DFT results

ωB97M-V/SMD//B3LYP-D4 predicts that the fifth transition state in the aqueous cleavage of the Si-N bond of Si(NH2)2(OH)-NHSiH3 (a cluster model of silicon nitride) by water (helped by acetic acid) (3 further explicit waters, etchant at 1 mol/L, associative path; at this point: H transfer) has a Si-N Wiberg bond order (bond to the leaving group) of 0.65, an intrinsic atomic orbital charge on the central Si of 1.75 e and an intrinsic atomic orbital charge on the leaving N of -1.19 e. ωB97M-V/SMD//B3LYP-D4 gives the Si(NH2)2F-N(SiH3)2 cluster model of silicon nitride at the third transition state of Si–N cleavage by H3PO4(aq) (3 further explicit waters, etchant at 1 mol/L, associative path; at this point: Si-O forms) a Si-N Wiberg bond order (bond to the leaving group) of 0.73, an intrinsic atomic orbital charge on the central Si of 1.85 e, an intrinsic atomic orbital charge on the leaving N of -1.34 e and a Si-O Wiberg bond order (forming bond) of 0.04. ωB97M-V/SMD//B3LYP-D4 gives the fourth transition state in the aqueous cleavage of the Si-N bond of Si(NH2)2F-NHSiH3 (a cluster model of silicon nitride) by water (helped by acetic acid) (3 further explicit waters, etchant at 1 mol/L, associative path; at this point: Si-N breaks) a Si-N Wiberg bond order (bond to the leaving group) of 0.19, an intrinsic atomic orbital charge on the central Si of 1.88 e and an intrinsic atomic orbital charge on the leaving N of -0.98 e. ωB97M-V/SMD//B3LYP-D4 predicts that the third intermediate in the aqueous cleavage of the Si-N bond of Si(NH2)(OH)2-NH2 (a cluster model of silicon nitride) by F⁻ (3 further explicit waters, etchant at 1 mol/L, associative path; at this point: adduct) has a Si-N Wiberg bond order (bond to the leaving group) of 0.35, an intrinsic atomic orbital charge on the central Si of 1.82 e, an intrinsic atomic orbital charge on the leaving N of -0.78 e and a Si-F Wiberg bond order (new bond) of 0.47. ωB97M-V/SMD//B3LYP-D4 predicts that the first transition state in the aqueous cleavage of the Si-N bond of SiF3-N(SiH3)2 (a cluster model of silicon nitride) by water (helped by NH4⁺) (3 further explicit waters, etchant at 1 mol/L, associative path; at this point: Si-O forms) has a Si-N Wiberg bond order (bond to the leaving group) of 0.80, an intrinsic atomic orbital charge on the central Si of 2.01 e, an intrinsic atomic orbital charge on the leaving N of -1.35 e and a Si-O Wiberg bond order (forming bond) of 0.20. ωB97M-V/SMD//B3LYP-D4 gives the sixth transition state in the aqueous cleavage of the Si-N bond of Si(NH2)2(OH)-NHSiH3 (a cluster model of silicon nitride) by water (helped by acetic acid) (3 further explicit waters, etchant at 1 mol/L, associative path; at this point: 2 H transfers) a Si-N Wiberg bond order (bond to the leaving group) of 0.53, an intrinsic atomic orbital charge on the central Si of 1.76 e and an intrinsic atomic orbital charge on the leaving N of -1.05 e. ωB97M-V/SMD//B3LYP-D4 gives the second intermediate in the aqueous cleavage of the Si-N bond of SiCl(OH)2-NHSiH3 (a cluster model of nitride with leftover Cl) by water (helped by H3PO4) (3 further explicit waters, etchant at 1 mol/L, associative path; at this point: adduct) a Si-N Wiberg bond order (bond to the leaving group) of 0.47, an intrinsic atomic orbital charge on the central Si of 1.76 e and an intrinsic atomic orbital charge on the leaving N of -0.94 e. ωB97M-V/SMD//B3LYP-D4 gives TS3 for Si–N cleavage in Si(NH2)3-NHSi(OH)3 (Si3N4 cluster model) by OH⁻ in water (3 further explicit waters, etchant at 1 mol/L, associative path; at this point: 2 H transfers) a Si-N Wiberg bond order (bond to the leaving group) of 0.53, an intrinsic atomic orbital charge on the central Si of 1.72 e and an intrinsic atomic orbital charge on the leaving N of -1.06 e. ωB97M-V/SMD//B3LYP-D4 gives the fifth intermediate in the aqueous cleavage of the Si-N bond of Si(NH2)2F-NHSiH3 (a cluster model of silicon nitride) by H2SO4 (3 further explicit waters, etchant at 1 mol/L, its parts already together, associative path; at this point: adduct) a Si-N Wiberg bond order (bond to the leaving group) of 0.69, an intrinsic atomic orbital charge on the central Si of 1.80 e and an intrinsic atomic orbital charge on the leaving N of -1.20 e. ωB97M-V/SMD//B3LYP-D4 predicts that the first saddle point along the path for aqueous-phase Si–N cleavage by OH⁻ in a Si(NHSiH3)3–NH2 cluster representing silicon nitride (3 further explicit waters, etchant at 1 mol/L, associative path; at this point: Si-O forms) has a Si-N Wiberg bond order (bond to the leaving group) of 0.73, an intrinsic atomic orbital charge on the central Si of 1.71 e, an intrinsic atomic orbital charge on the leaving N of -1.00 e and a Si-O Wiberg bond order (forming bond) of 0.15. ωB97M-V/SMD//B3LYP-D4 predicts that the first saddle point along the path for aqueous-phase Si–N cleavage by OH⁻ in a Si(NH2)3–NH2 cluster representing silicon nitride (3 further explicit waters, etchant at 1 mol/L, associative path; at this point: Si-O forms) has a Si-N Wiberg bond order (bond to the leaving group) of 0.74, an intrinsic atomic orbital charge on the central Si of 1.70 e, an intrinsic atomic orbital charge on the leaving N of -1.02 e and a Si-O Wiberg bond order (forming bond) of 0.18. ωB97M-V/SMD//B3LYP-D4 predicts that the first transition state in the aqueous cleavage of the Si-N bond of Si(NH2)2F-NHSiH3 (a cluster model of silicon nitride) by water (helped by NH4⁺) (3 further explicit waters, etchant at 1 mol/L, associative path; at this point: Si-O forms) has a Si-N Wiberg bond order (bond to the leaving group) of 0.78, an intrinsic atomic orbital charge on the central Si of 1.85 e, an intrinsic atomic orbital charge on the leaving N of -1.20 e and a Si-O Wiberg bond order (forming bond) of 0.09. ωB97M-V/SMD//B3LYP-D4 predicts that the second saddle point along the path for aqueous-phase Si–N cleavage by HF2⁻ in a Si(NH2)3–NHSi(OH)3 cluster representing silicon nitride (3 further explicit waters, etchant at 1 mol/L, associative path; at this point: 2 H transfers) has a Si-N Wiberg bond order (bond to the leaving group) of 0.63, an intrinsic atomic orbital charge on the central Si of 1.76 e and an intrinsic atomic orbital charge on the leaving N of -1.14 e. ωB97M-V/SMD//B3LYP-D4 gives the third intermediate in the aqueous cleavage of the Si-N bond of SiF3-NHSiH3 (a cluster model of silicon nitride) by HF with acetic acid (3 further explicit waters, etchant at 1 mol/L, its parts already together, associative path; at this point: adduct) a Si-N Wiberg bond order (bond to the leaving group) of 0.43, an intrinsic atomic orbital charge on the central Si of 1.98 e, an intrinsic atomic orbital charge on the leaving N of -0.94 e and a Si-O Wiberg bond order (new bond) of 0.42. ωB97M-V/SMD//B3LYP-D4 gives the first transition state in the aqueous cleavage of the Si-N bond of Si(NH2)F2-NH2 (a cluster model of silicon nitride) by H3PO4 (3 further explicit waters, etchant at 1 mol/L, associative path; at this point: Si-O forms and H transfer) a Si-N Wiberg bond order (bond to the leaving group) of 0.91, an intrinsic atomic orbital charge on the central Si of 2.00 e, an intrinsic atomic orbital charge on the leaving N of -1.06 e and a Si-O Wiberg bond order (forming bond) of 0.04. ωB97M-V/SMD//B3LYP-D4 predicts that the first intermediate in the aqueous cleavage of the Si-N bond of SiH(NH2)2-NHSiH3 (a cluster model of hydrogen-rich nitride or polysilazane) by H3PO4 (3 further explicit waters, etchant at 1 mol/L, associative path; at this point: adduct) has a Si-N Wiberg bond order (bond to the leaving group) of 0.78, an intrinsic atomic orbital charge on the central Si of 1.50 e, an intrinsic atomic orbital charge on the leaving N of -1.18 e and a Si-O Wiberg bond order (new bond) of 0.47. ωB97M-V/SMD//B3LYP-D4 predicts that the fourth transition state in the aqueous cleavage of the Si-N bond of Si(NH2)3-N(SiH3)2 (a cluster model of silicon nitride) by H3PO4 (3 further explicit waters, etchant at 1 mol/L, associative path; at this point: Si-O forms and H transfer) has a Si-N Wiberg bond order (bond to the leaving group) of 0.77, an intrinsic atomic orbital charge on the central Si of 1.75 e, an intrinsic atomic orbital charge on the leaving N of -1.33 e and a Si-O Wiberg bond order (forming bond) of 0.04. ωB97M-V/SMD//B3LYP-D4 gives the first intermediate of aqueous Si-N bond cleavage by H2O, assisted by H2SO4, in SiF3-N(SiH3)2 (silicon nitride cluster model) (3 further explicit waters, etchant at 1 mol/L, its parts already together, associative path; at this point: adduct) a Si-N Wiberg bond order (bond to the leaving group) of 0.74, an intrinsic atomic orbital charge on the central Si of 1.95 e, an intrinsic atomic orbital charge on the leaving N of -1.33 e and a Si-O Wiberg bond order (new bond) of 0.60. ωB97M-V/SMD//B3LYP-D4 predicts that the third intermediate in the aqueous cleavage of the Si-N bond of Si(NH2)3-N(SiH3)2 (a cluster model of silicon nitride) by water (helped by NH3) (3 further explicit waters, etchant at 1 mol/L, associative path; at this point: adduct) has a Si-N Wiberg bond order (bond to the leaving group) of 0.55, an intrinsic atomic orbital charge on the central Si of 1.68 e, an intrinsic atomic orbital charge on the leaving N of -1.32 e and a Si-O Wiberg bond order (new bond) of 0.82. ωB97M-V/SMD//B3LYP-D4 predicts that TS1 of Si-N scission by NH3(aq) (silicon nitride modeled as the cluster Si(OH)3-NHSiH3) (3 further explicit waters, etchant at 1 mol/L, associative path; at this point: Si-O forms and H transfer) has a Si-N Wiberg bond order (bond to the leaving group) of 0.76, an intrinsic atomic orbital charge on the central Si of 1.82 e, an intrinsic atomic orbital charge on the leaving N of -1.19 e and a Si-O Wiberg bond order (forming bond) of 0.39. ωB97M-V/SMD//B3LYP-D4 predicts that the first intermediate in the aqueous cleavage of the Si-N bond of Si(NH2)2-NH in the ring Si(NH2)2NH(SiH2NH)2 (a cluster model of silicon nitride) by HF (3 further explicit waters, etchant at 1 mol/L, associative path; at this point: adduct) has a Si-N Wiberg bond order (bond to the leaving group) of 0.74, an intrinsic atomic orbital charge on the central Si of 1.75 e, an intrinsic atomic orbital charge on the leaving N of -1.18 e and a Si-F Wiberg bond order (new bond) of 0.45. ωB97M-V/SMD//B3LYP-D4 predicts that the fifth intermediate in the aqueous cleavage of the Si-N bond of Si(NH2)3-NH2 (a cluster model of silicon nitride) by H3PO4 with H3O⁺ (3 further explicit waters, etchant at 1 mol/L, its parts already together, associative path; at this point: adduct) has a Si-N Wiberg bond order (bond to the leaving group) of 0.67, an intrinsic atomic orbital charge on the central Si of 1.72 e and an intrinsic atomic orbital charge on the leaving N of -0.99 e. ωB97M-V/SMD//B3LYP-D4 gives the first transition state in the aqueous cleavage of the Si-N bond of SiH-NH at a corner of the cage Si4(NH)6, whose other corners bear H (a cluster model of silicon nitride) by water (3 further explicit waters, in pure water, associative path; at this point: Si-O forms and H transfer) a Si-N Wiberg bond order (bond to the leaving group) of 0.53, an intrinsic atomic orbital charge on the central Si of 1.47 e, an intrinsic atomic orbital charge on the leaving N of -0.95 e and a Si-O Wiberg bond order (forming bond) of 0.15. ωB97M-V/SMD//B3LYP-D4 predicts that Si(OH)3-NHSiF3 in an aqueous medium (before any attack on the bond shown by the dash) has a Si-N Wiberg bond order (bond to the leaving group) of 0.71, an intrinsic atomic orbital charge on the central Si of 1.94 e, an intrinsic atomic orbital charge on the leaving N of -1.24 e, a HOMO energy of -10.990 eV and a LUMO energy (may be a diffuse state) of 0.519 eV.